Calculated properties

PBEsol predicts that neutral antisite palladium on the gallium sublattice in Li-Pd-Ga compound LiPdGa$_{2}$ (space group Fm$\bar{3}$m) (32 atoms per supercell) has a mean outward shift of the defect site's first shell of neighbours of 0.051 Å and a largest shift of a host atom of 0.117 Å.
PBEsol gives a neutral missing cadmium atom (next to 1 Se and 3 Te) in Cd$_{2}$SeTe (space group R3m) (28 atoms per supercell) a mean outward shift of the defect site's first shell of neighbours of -0.364 Å and a largest shift of a host atom of 0.412 Å.
PBEsol predicts that a neutral missing fluorine atom (6-fold site) in K2NiF4-type potassium tetrafluoromanganate(II) (28 atoms per supercell) has a mean outward shift of the defect site's first shell of neighbours of -0.162 Å and a largest shift of a host atom of 0.189 Å.
PBE predicts that a neutral missing cadmium atom (site 1 of 4) in Cd$_{4}$ZnSe$_{4}$Te (space group Cm) (30 atoms per supercell) has a mean outward shift of the defect site's first shell of neighbours of -0.344 Å and a largest shift of a host atom of 0.415 Å.
LDA predicts that neutral antisite phosphorus on the arsenic sublattice in Al$_{4}$P$_{3}$As (space group Amm2) (32-atom supercell at -1.2% (001) epitaxial strain) has a mean outward shift of the defect site's first shell of neighbours of -0.058 Å and a largest shift of a host atom of 0.061 Å.
PBE gives a neutral C vacancy (next to 3 Ta and 3 Zr) in ZrTa3C4 (space group P21/m) (32-atom cell) a mean outward shift of the defect site's first shell of neighbours of 0.073 Å and a largest shift of a host atom of 0.090 Å.
PBE gives a neutral N vacancy (site 3 of 6) in ZnAl6SnN8 (space group Pm) (32-atom cell) a mean outward shift of the defect site's first shell of neighbours of -0.020 Å and a largest shift of a host atom of 0.327 Å.
LDA predicts that neutral antisite vanadium on the niobium sublattice in vanadium tantalum niobium carbide VTaNbC$_{3}$ (space group P3m1) (24 atoms per supercell) has a mean outward shift of the defect site's first shell of neighbours of -0.050 Å and a largest shift of a host atom of 0.110 Å.
PBEsol predicts that neutral antisite aluminum on the phosphorus sublattice (site 7 of 7) in gallium aluminum phosphide GaAl$_{6}$P$_{7}$ (space group Cm) (42 atoms per supercell) has a mean outward shift of the defect site's first shell of neighbours of 0.157 Å and a largest shift of a host atom of 0.258 Å.
PBEsol gives a neutral N vacancy (site 2 of 4) in GeSi2N4 (space group Cc) (28-atom cell) a mean outward shift of the defect site's first shell of neighbours of -0.077 Å and a largest shift of a host atom of 0.345 Å.
PBEsol gives a neutral missing carbon atom in Zr$_{3}$CN$_{2}$ (space group P$\bar{3}$m1) (24 atoms per supercell) a mean outward shift of the defect site's first shell of neighbours of 0.064 Å and a largest shift of a host atom of 0.065 Å.
PBE predicts that neutral antisite platinum on the silicon sublattice in hafnium platinum silicide HfPtSi (space group Pnma) (24 atoms per supercell) has a mean outward shift of the defect site's first shell of neighbours of 0.046 Å and a largest shift of a host atom of 0.193 Å.
PBEsol predicts that a neutral missing nitrogen atom in rocksalt scandium nitride (54 atoms per supercell) has a mean outward shift of the defect site's first shell of neighbours of 0.084 Å and a largest shift of a host atom of 0.084 Å.
PBE predicts that a neutral missing oxygen atom (next to 2 Ti) in lead zirconium titanium oxide Pb$_{3}$ZrTi$_{2}$O$_{9}$ (space group Cmm2) (30 atoms per supercell) has a mean outward shift of the defect site's first shell of neighbours of 0.133 Å and a largest shift of a host atom of 0.259 Å.
PBE+D3(BJ) gives a neutral In vacancy (site 1 of 3) in In3GaTe2Se2 (space group P3m1) (32-atom cell) a mean outward shift of the defect site's first shell of neighbours of -0.711 Å and a largest shift of a host atom of 1.355 Å.
PBE gives a neutral missing iron atom in sodium iron nitride NaFeN (space group Cmc2$_{1}$) (24-atom supercell, -1% in-plane biaxial strain, (10$\bar{1}$0)-oriented in the ordered crystal's frame) a mean outward shift of the defect site's first shell of neighbours of 0.143 Å and a largest shift of a host atom of 0.426 Å.
PBE predicts that a neutral missing tungsten atom in molybdenum tungsten oxide MoWO$_{6}$ (space group P4mm) (32 atoms per supercell) has a mean outward shift of the defect site's first shell of neighbours of -0.005 Å and a largest shift of a host atom of 0.283 Å.
PBE+D3(BJ) predicts that neutral antisite tin on the selenium sublattice (next to 3 Sn) in tin platinum selenide SnPtSe$_{4}$ (space group P$\bar{3}$m1) (24 atoms per supercell) has a mean outward shift of the defect site's first shell of neighbours of 0.027 Å and a largest shift of a host atom of 0.089 Å.
PBEsol gives a neutral Mg vacancy in Ba2Mg (space group I4/mcm) (24-atom cell) a mean outward shift of the defect site's first shell of neighbours of 0.028 Å and a largest shift of a host atom of 0.249 Å.
r2SCAN gives a neutral missing thorium atom in beta-thorium tetrachloride (30 atoms per supercell) (remark: doubtful: the cell, or its vacuum, may be too small for this result) a mean outward shift of the defect site's first shell of neighbours of 0.283 Å and a largest shift of a host atom of 0.594 Å.
PBEsol predicts that a neutral Al vacancy in Nb2AlC MAX phase (space group P63/mmc) (32-atom cell) has a mean outward shift of the defect site's first shell of neighbours of -0.013 Å and a largest shift of a host atom of 0.074 Å.
PBEsol gives neutral antisite gallium on the aluminum sublattice in gallium aluminum nitride Ga$_{2}$AlN$_{3}$ (space group I$\bar{4}$m2) (30 atoms per supercell) a mean outward shift of the defect site's first shell of neighbours of 0.048 Å and a largest shift of a host atom of 0.048 Å.
PBEsol predicts that a neutral missing sulfur atom in calcium sulfate (CaSO$_{4}$) (space group P6$_{2}$22) (36 atoms per supercell) has a mean outward shift of the defect site's first shell of neighbours of -0.281 Å and a largest shift of a host atom of 2.693 Å.
PBE gives a neutral missing nitrogen atom (site 5 of 8) in Sn$_{3}$Ge$_{3}$N$_{8}$ (space group Pm) (28 atoms per supercell) a mean outward shift of the defect site's first shell of neighbours of -0.032 Å and a largest shift of a host atom of 0.082 Å.
PBEsol predicts that a neutral missing oxygen atom (site 1 of 2) in potassium barium niobium oxide KBa$_{2}$Nb$_{3}$O$_{9}$ (space group P$\bar{3}$m1) (30 atoms per supercell) has a mean outward shift of the defect site's first shell of neighbours of 0.073 Å and a largest shift of a host atom of 0.078 Å.
PBE predicts that a neutral missing arsenic atom (next to 4 Ga) in gallium aluminum arsenide Ga$_{2}$AlAs$_{3}$ (space group I$\bar{4}$m2) (30-atom supercell at +1% (001) epitaxial strain) has a mean outward shift of the defect site's first shell of neighbours of -0.101 Å and a largest shift of a host atom of 0.530 Å.
PBE predicts that a neutral missing gallium atom (site 2 of 2) in defect chalcopyrite zinc gallium telluride (35 atoms per supercell) has a mean outward shift of the defect site's first shell of neighbours of -0.491 Å and a largest shift of a host atom of 0.878 Å.
r2SCAN predicts that neutral antisite gallium on the arsenic sublattice (site 1 of 2) in Ga$_{3}$P$_{2}$As (space group Cm) (36 atoms per supercell) has a mean outward shift of the defect site's first shell of neighbours of 0.001 Å and a largest shift of a host atom of 0.106 Å.
r2SCAN predicts that a neutral missing aluminum atom in zincblende aluminum phosphide (space group F$\bar{4}$3m) (54 atoms per supercell) has a mean outward shift of the defect site's first shell of neighbours of 0.017 Å and a largest shift of a host atom of 0.025 Å.
PBEsol gives neutral antisite gallium on the indium sublattice (next to 3 As and 1 P) in In$_{3}$GaPAs$_{3}$ (space group Pmm2) (32 atoms per supercell) a mean outward shift of the defect site's first shell of neighbours of -0.139 Å and a largest shift of a host atom of 0.145 Å.
PBE gives a neutral missing germanium atom (site 1 of 2) in SnGe$_{2}$Te$_{3}$ (space group Cm) (24 atoms per supercell) a mean outward shift of the defect site's first shell of neighbours of 0.070 Å and a largest shift of a host atom of 0.353 Å.
PBEsol gives neutral antisite palladium on the germanium sublattice in palladium nickel germanide PdNiGe (space group P4/nmm) (24 atoms per supercell) a mean outward shift of the defect site's first shell of neighbours of 0.090 Å and a largest shift of a host atom of 0.265 Å.